Simulation summary

[DFT-LDA] NiHfP2 [P4/nmm, no. 129] (remark: doubtful: the average over energy may be far from the value at the Fermi level itself, and can even change the other way): density of states within about 0.4 eV of the Fermi level = 0.505 states/eV per atom
[r²SCAN] Lu2Au2In [P4/mbm]: density of states within about 0.4 eV of the Fermi level = 0.499 states/eV per atom
[r²SCAN] ordered Cd0.875Zn0.125O [P4/mmm, no. 123], antimony dopant on a cadmium site (Sb(Cd)) (site 3 of 4), 1 out of 14: density of states within about 0.4 eV of the Fermi level = 0.056 states/eV per atom
[MS-PBEl] Mg4GaSn [P4/mmm, no. 123]: density of states within about 0.4 eV of the Fermi level = 0.337 states/eV per atom
[r²SCAN] SrCr2As2 [I4/mmm, no. 139], neutral arsenic monovacancy (V(As)), 25 atoms/cell (remark: not the ground state): density of states within about 0.4 eV of the Fermi level = 0.617 states/eV per atom, spin polarisation near the Fermi level = 2.07 %, net spin moment of the cell = 29.91 μB, largest spin moment on one atom = 3.471 μB
[r²SCAN] Co2Ni2InSnSb2 [Pmm2, no. 25]: density of states within about 0.4 eV of the Fermi level = 0.693 states/eV per atom, shear modulus (Hill average) = 56.21 GPa, Young's modulus (Hill average) = 147.2 GPa, energy of mixing from CoNiInSb and CoNiSnSb in the Pmma structure = 18.99 meV/atom, Poisson's ratio (Hill average) = 0.310, longitudinal speed of sound in a polycrystal = 4.823 km/s
[HSE] Ag2Zn3Al2 [C2/m, no. 12], gallium dopant on an aluminum site (Ga(Al)), 1 out of 8: density of states within about 0.4 eV of the Fermi level = 0.266 states/eV per atom
[v2-sregTM] YTaGe [I4/mmm, no. 139]: density of states within about 0.4 eV of the Fermi level = 0.861 states/eV per atom
[DFT-LDA] HfNb4C3 [P63/mmc, no. 194]: density of states within about 0.4 eV of the Fermi level = 0.555 states/eV per atom
[rev-vdW-DF2] Ca2Zn3Al [P63/mmc], Au substituting for Zn, 1 in 18: density of states within about 0.4 eV of the Fermi level = 0.415 states/eV per atom
[HSE] Ti2Al2Hf2C5 [R-3m, no. 166] (remark: doubtful: the average over energy may be far from the value at the Fermi level itself, and can even change the other way): density of states within about 0.4 eV of the Fermi level = 0.203 states/eV per atom
[GGA-PBEsol] Sc3Ti3FeBi2 [P-62m]: density of states within about 0.4 eV of the Fermi level = 1.080 states/eV per atom, spin polarisation near the Fermi level = 4.44 %, largest spin moment on one atom = 0.943 μB, magnetocrystalline anisotropy (positive for an easy axis) = -0.042 meV/atom, magnetocrystalline anisotropy per volume (positive for an easy axis) = -0.332 MJ/m³, orbital moment of the most magnetic element = 0.022 μB
[r²SCAN] Y3Ru2Au [P4/mmm, no. 123], cadmium dopant on a gold site (Cd(Au)), 1 out of 4: density of states within about 0.4 eV of the Fermi level = 0.497 states/eV per atom
[DFT-LDA] V3Al [Pm-3n], Mo substituting for Al, 25% Mo: density of states within about 0.4 eV of the Fermi level = 1.206 states/eV per atom, net spin moment of the cell = 0.000 μB, largest spin moment on one atom = 0.000 μB
[vdW-DF3-opt2] Nb5Ru [P4/mmm, no. 123], neutral niobium monovacancy (V(Nb)) (site 3 of 3), 24 atoms/cell: density of states within about 0.4 eV of the Fermi level = 0.912 states/eV per atom
[GGA-PBEsol] ordered Ag7Sn0.5Ge0.5 [Amm2, no. 38], neutral silver monovacancy (V(Ag)) (site 3 of 7), 32 atoms/cell: density of states within about 0.4 eV of the Fermi level = 0.291 states/eV per atom
[r²SCAN+rVV10] Ta3W3C2N4 [P3m1, no. 156], oxygen dopant on a nitrogen site (O(N)) (site 3 of 4), 1 out of 16: density of states within about 0.4 eV of the Fermi level = 0.227 states/eV per atom
[HSE] Sc8TiC6 [P1, no. 1], middle impurity pair: density of states within about 0.4 eV of the Fermi level = 0.518 states/eV per atom
[r²SCAN] ScGe2 [C2/c, no. 15], neutral germanium monovacancy (V(Ge)) (site 2 of 3), 48 atoms/cell: density of states within about 0.4 eV of the Fermi level = 0.412 states/eV per atom
[GGA-PBEsol] IrBi3O7 [Cmcm, no. 63], sulfur dopant on an oxygen site (S(O)) (site 2 of 4), 1 out of 28: density of states within about 0.4 eV of the Fermi level = 0.348 states/eV per atom
[HSE] NbIr [Pmma, no. 51], iron dopant on a niobium site (Fe(Nb)) (site 2 of 2), 1 out of 12: density of states within about 0.4 eV of the Fermi level = 0.591 states/eV per atom, spin polarisation near the Fermi level = -3.56 %, largest spin moment on one atom = 3.333 μB
[r²SCAN] GdNiO3 [Pnma, no. 62]: density of states within about 0.4 eV of the Fermi level = 0.127 states/eV per atom, spin polarisation near the Fermi level = 98.35 %, largest spin moment on one atom = 6.922 μB
[WC] κ-Co3AlC [Pm-3m], Si substituting for Al, 25% Si: density of states within about 0.4 eV of the Fermi level = 0.695 states/eV per atom
[BEEF-vdW] Hf4GaGeC2 [P-6m2, no. 187]: density of states within about 0.4 eV of the Fermi level = 0.323 states/eV per atom